{"compound": "W2Be3Si", "space_group": "P63/mmc", "system": "interstitial H", "method": "r2SCAN", "binding energy of a single interstitial H atom [eV]": -1.35, "relaxation volume Ω_rel of an interstitial hydrogen atom [Å3]": 2.7, "change in total magnetization of the cell upon insertion of one H atom [Bohr magnetons]": 0.00}
{"compound": "Sc5Pd4Pt5ZnSn4(312) surface", "space_group": "I-4", "method": "r2SCAN", "surface energy σ [J/m²]": 1.24}
{"compound": "Zr2GaAl3", "space_group": "P63/mmc", "method": "r2SCAN", "volume per atom [Å3/atom]": 17.4}
{"compound": "LaRuSiH", "space_group": "P4/nmm", "method": "r2SCAN", "volume per atom [Å3/atom]": 17.1}